Computed values

1. tetragonal AlMoV2 [P4_2/mmc], Cr-on-Mo substitution (Cr_Mo), substitution level 1/8: DFT (PBEsol) substitution energy 0.21 eV
2. orthorhombic B2CaIr2 (010) surface [Fddd], film 9.2 angstroms in thickness: rMS-RPBEl (remark: doubtful: it includes the strain energy of another functional's geometry) surface energy 1.94 J/m2
3. tetragonal GeNi2Pt6Si7Sr4 [I-42m]: HSE06 hybrid DFT volume 17.9 Å³/atom
4. Cs5Nb2S4Br9 [Immm]: HSE06 hybrid DFT computed widest gap near the Fermi level 2.897 eV, computed gap between filled and empty levels 2.897 eV
5. tetragonal CrIr (101) surface [P4/mmm], film 6.4 angstroms in thickness: vdW-DF (remark: doubtful) work function 4.87 eV
6. La2CuO4 [Cmce], Hf substituting for Cu, 1 in 4: vdW-DF2 density of states within about 0.4 eV of the Fermi level 0.108 states/eV per atom
7. monoclinic Co2Ge3O8 (100) surface [C2/m], film 9.5 angstroms in thickness: r2SCAN+rVV10 (remark: doubtful: the cells may be in different spin or electronic states, so their differences needn't come from the stated change) electron affinity 3.96 eV
8. Zn3PbSe4 [Pm-3m]: DFT (PBEsol) formation energy -0.32 eV/atom
9. orthorhombic Cu6NiPt5 [Immm], neutral Cu vacancy defect (VCu) (next to 4 Cu, 1 Ni and 7 Pt), 36-atom simulation cell: DFT (PBEsol) density of states within about 0.4 eV of the Fermi level 1.257 states/eV per atom, spin polarisation near the Fermi level -4.07 %, net spin moment of the cell 0.664 μB, largest spin moment on one atom 0.175 μB
10. cubic CoMnSiV (110) surface [F-43m], film 5.9 angstroms in thickness: vdW-DF net magnetic moment 0.08 μB/atom
11. rhombohedral O8Sr3Ta2 [R-3m]: AM05 volume 15.5 Å³/atom
12. rhombohedral O8V2Zn3 [R-3m]: SOGGA11 formation energy -1.55 eV/atom
13. BaNi2Si, (100) slab, ≈10 Å thick, Ba → La substitution at the outermost Ba sites: optPBE-vdW work function 3.67 eV
14. trigonal IrScY [P31m], Zr-on-Y substitution (ZrY), substitution level 1/9: HSE06 hybrid DFT density of states within about 0.4 eV of the Fermi level 0.810 states/eV per atom
15. A15 AlMo3 [Pm-3n]: MS-PBEl density of states within about 0.4 eV of the Fermi level 0.429 states/eV per atom
16. hexagonal BaKSb (11-20) surface [P6_3/mmc], film 6.0 angstroms in thickness: r2SCAN meta-GGA electron affinity 2.12 eV